Simulation summary

Compound & Space group & Case & Functional & Remark & Result \\
\hline
isolated neutral Si–Ru atom pair & - & lowest state found, impact parameter b = 0, vs. E$_{cm}$ & scalar-relativistic MP2 & not checked against measurements; far from CCSD(T), as second order isn't enough & distance of closest approach at 1 eV 1.564 Å; distance of closest approach at 3 eV 1.518 Å; distance of closest approach at 10 eV 1.396 Å \\
isolated neutral Y–La atom pair & - & lowest state found, V(r)/(Z_1Z_2e²/4πε_0r) & scalar-relativistic r2SCAN & not checked against measurements; r2SCAN's free La atom has a configuration that isn't the lowest in CCSD(T) & screening function χ at an internuclear separation of 1.8 Å 0.000555; screening function χ at an internuclear separation of 2 Å 0.000200; screening function χ at an internuclear separation of 2.2 Å -1.83e-06; screening function χ at an internuclear separation of 2.4 Å -9.07e-05 \\
HfO$_2$/SiO$_2$ bilayer on (001)-oriented Si$_{0.75}$Ge$_{0.25}$ epitaxially strained to the Si lattice & - & Si atom (bonded to 4 O at 1.62 to 1.64 Å; 1.8 Å into the amorphous SiO2 from the Si0.75Ge0.25/SiO2 interface at the channel's upper face) in a stack & PBEsol ΔSCF on HSE06 geometries & atoms' shifts narrowly missed their lab check; one small model of the interface; the alloy is an ordered stand-in; the frozen core made Si's shifts 12% too large in test molecules; includes this model's interface dipole & Si 2p binding energy shift relative to the average inside the Si$_{0.75}$Ge$_{0.25}$ layer 3.40 eV; initial-state Si 2p CLS (vs. Si$_{0.75}$Ge$_{0.25}$ interior average) 1.51 eV; final-state part of the Si 2p CLS (vs. Si$_{0.75}$Ge$_{0.25}$ interior mean) 1.89 eV \\
Os & P6$_3$/mmc, hexagonal & unsupported (0001) film with a thickness of 0.86 nm, made, 4 ML thick & r²SCAN & - & relaxed interlayer distance between layers 1 and 2 from the top 2.085 Å; relaxed interlayer distance between layers 2 and 3 from the top 2.173 Å; relaxed interlayer distance between layers 3 and 4 from the top 2.085 Å \\
Ta–O bond cleavage in TaO(OH)$_2$-OTaO(OH)$_2$ (a cluster model of Ta$_2$O$_5$) by aqueous NH$_2$OH attacking through its O atom & - & 3 additional explicit water molecules, 1 M etchant, pathway in which the metal first binds the incoming group & ωB97M-V/SMD//B3LYP-D4 & this method missed its lab check; includes the metal's uptake of water; the metal may hold too few waters; forms with a further bridge, which can be much lower, were left out & electronic energy of the post-reactive complex measured from the reactants at infinite separation -108.4 kJ/mol \\
amorphous GaZnO_x (Ga/Zn = 2/1) & - & O atom (bonded to 2 Ga and 1 Zn at 1.87 to 2.08 Å) (the higher in coupling of 2 such), defect-free, melt-quenched sample 1 & r2SCAN with semicore states & such values missed their lab check; a learned potential made the glass & ¹⁷O quadrupole coupling C_Q (eQV_zz/h) 5.51 MHz \\
CH$_3$C(CH)NH$_2$* dissociation to CH$_3$C(C)NH$_2$* + H* at the (0001) surface of cobalt & - & - & r2SCAN+rVV10//rev-vdW-DF2 & not checked against measurements & energy of reaction with all species adsorbed separately 0.07 eV \\
bare copper(100) & - & reaction aniline → C6H6N* + H* (by C-H scission), slab cell with a surface area of 1.01 nm² & rev-vdW-DF2//r2SCAN+rVV10 & not checked against measurements & reaction energy before product desorption, relative to the separated reactants -0.31 eV \\
gas-phase dissociative ionization e⁻ + CoCp(CO)(PH3) → Co(CO)(PH3)⁺ + Cp + 2 e⁻ & - & - & r2SCAN-D4//ωB97X-D3(BJ) & not checked against measurements & 0 K thermochemical threshold energy 10.06 eV \\
MoO$_2$I$_2$* + H* → MoO$_2$I* + HI* over Mo(110) at an H precoverage of 10.7 per nm² & - & lateral cell area: 1.12 nm² & optB88-vdW//rev-vdW-DF2 & the same calculation in rev-vdW-DF2 missed its lab check on clean surfaces' barriers; it may split as it lands; only an estimate, as no saddle converged & reaction barrier referenced to the separately adsorbed reactants 2.37 eV \\
InGaZnO4 & P2/m & vacancy of Zn next to a vacancy of Zn, Ga and Zn ordered in rows, charge -1, spin 1/2, about C1 symmetry, nucleus: Ga with 5 O at 1.88 to 2.06 Å, 2.89 Å from the atom with the most spin & HSE06 & - & ⁶⁹Ga nuclear quadrupole coupling eQV_zz/h 25.3 MHz; asymmetry parameter η 0.17; local spin population from Voronoi analysis -0.001 electrons; s contribution to the site's PAW-sphere spin magnetisation -0.002 electrons; site-projected net spin of p character (PAW sphere) -0.003 electrons; d-orbital spin population in the atom's PAW sphere 0.002 electrons \\
amorphous GaZnO_x (Ga/Zn = 1/1) & - & Zn atom (neighbours O at 1.84, 1.91 and 2.05 Å; nearest metal Zn at 2.87 Å; 2.02 Å from the defect) at an O vacancy (charge +1; the missing O was bonded to 2 Ga and 2 Zn; nearest metals Ga at 1.7 Å, Zn at 2.0 Å, Ga at 2.5 Å, Zn at 2.7 Å and Zn at 2.9 Å) & r²SCAN & a learned potential made the glass; this form is never the stable one in HSE06 & atomic s spin population ρ$_s$ in the PAW sphere 0.013 electrons; spin-up minus spin-down p occupancy of the atom's PAW sphere 0.027 electrons; d-orbital spin population in the atom's PAW sphere 0.015 electrons \\